| Compound | Space group | Case | experimental value | Method | Remark | Work function [eV] |
|---|---|---|---|---|---|---|
| tungsten molybdenum telluride (WMoTe4) | - | Nb-on-W substitution in a sheet, 1-in-6 replacement | - | vdW-DF3-opt2 | - | 5.18 |
| Cu-Al compound CuAl4 | R-3m, No. 166 | (0001) surface plane, 11.1 Å thick film | - | PBEsol | - | 3.98 |
| Co-Pd-Ni compound CoPd4Ni3 | P3m1, No. 156 | (11-20) surface plane, 5.3 Å thick film | - | r²SCAN | - | 4.66 |
| silver telluride (Ag2Te3) | Immm, No. 71 | (010) surface plane, 4.3 Å thick film | - | HISS | doubtful | 4.14 |
| C40 chromium disilicide | - | (0001) surface plane, 12.6 Å thick film | CrSi2 (C40, P6222): work function 3.9 eV | PBEsol | - | 4.29 |
| Hf-Ti-Ga compound HfTi2Ga2 | P4/mbm, No. 127 | (100) surface plane, 10.8 Å thick film | - | HSE06 | - | 4.04 |
| Co-Au-Zn compound CoAu2Zn5 | - | (100) thin film, approximately 8 Å thick, indexed in the unit cell of the ordered structure | - | SOGGA | - | 4.41 |
| Sr-Ag-Zn compound Sr5AgZn4 | P4/mmm, No. 123 | (101) surface plane, 3.7 Å thick film | - | HISS | - | 2.98 |
| Pt-Ag-Cu compound PtAg2Cu4 | R3m, No. 160 | (11-20) surface plane, 4.1 Å thick film | - | r²SCAN | - | 4.50 |
| ZrHfS2Te2 | - | Sb-on-Te substitution in a sheet, 12.5% Sb-doped | - | HSE06 | doubtful | 5.45 |
| Ti-Ta compound TiTa | Cmmm, No. 65 | (100) surface plane, 6.9 Å thick film | - | HSE06 | doubtful: the cells may differ in a second way, such as a distortion that only some of them made, so their differences needn't come from the stated change | 4.87 |
| scandium sulfide (Sc4S) | R-3m, No. 166 | (10-11) surface plane, 8.8 Å thick film | - | r²SCAN+rVV10 | doubtful: the cells may differ in a second way, such as a distortion that only some of them made, so their differences needn't come from the stated change | 3.61 |
| SrScP | P4/nmm | (100) surface, 10.4 Å film | - | r²SCAN | - | 3.17 |
| Pd5SnTe2 | - | sheet | - | r²SCAN+D3(BJ) | - | 4.45 |
| Mg-Sc-Pt-Cu compound MgSc4PtCu2 | R-3m, No. 166 | (10-10) surface plane, 6.7 Å thick film | - | HISS | - | 3.38 |
| Sr-Sc-Pt-Zn compound SrScPt2Zn | I-4m2, No. 119 | (100) surface plane, 4.2 Å thick film | - | r²SCAN+SOC | - | 3.24 |
| OsKOBr4 | - | 2D sheet | - | optB86b-vdW | - | 6.40 |
| ScPd4Au | Cmmm | (100) surface, 4.0 Å film | - | PBEsol | doubtful | 4.75 |
| Hf-Ni-Cu compound Hf2Ni3Cu4 | C2/m, No. 12 | (001) surface plane, 18.1 Å thick film | - | PBEsol | - | 4.84 |
| hafnium ruthenium germanide (Hf2RuGe2) | P4/mbm, No. 127 | (100) surface plane, 6.4 Å thick film | - | PBEsol | - | 4.26 |
| Ti-Ru compound Ti3Ru | P4/mmm, No. 123 | (110) surface plane, 6.4 Å thick film | - | r²SCAN | - | 4.26 |
| Fe-Pd-Ni compound Fe2PdNi6 | C2/m, No. 12 | (001) surface plane, 21.4 Å thick film | - | PBEsol | - | 4.59 |
| Mg2Pd3Sb | P-3m1 | (11-20) surface, 6.8 Å film | - | HSE06 | - | 4.36 |
| strontium antimonide (SrSb2) | P21/m, No. 11 | (010) surface plane, 13.0 Å thick film | - | PBEsol | - | 3.54 |